- ScAu4In in Cmmm: r²SCAN interband ε2 averaged over 800–2500 nm 28
- YMnCo4 in F-43m: r²SCAN m(Y) -0.26 μB, m(Mn) 3.95 μB, m(Co) 1.82 μB
- tetragonal Pt7YCa2P3 in #119: r²SCAN real part ε1 of the complex permittivity for 633 nm light 0.57, ε2 at 633 nm 20
- W11MoO36 in Pmmm: r²SCAN hydrostatic pressure coefficient of the energy gap 8.0 meV/GPa, calculated band gap volume deformation potential -1.52 eV, hydrostatic bulk modulus 191 GPa
- trigonal Ga2Pt2CaSr in #164: r²SCAN real part ε1 of the complex permittivity for 633 nm light -9.5, ε2 at 633 nm 13
- Sc2Nb3Si3 in Amm2: r²SCAN calculated band-gap energy 0.00 eV
- trigonal GaSrSiH in #156: r²SCAN ⟨q_Bader⟩(Sr) 1.42 e, ⟨q_Bader⟩(Ga) 0.15 e, ⟨q_Bader⟩(Si) -0.96 e, ⟨q_Bader⟩(H) -0.61 e
- CaAg6Ga4 in P-6m2: r²SCAN volume per atom 18.7 Å3/atom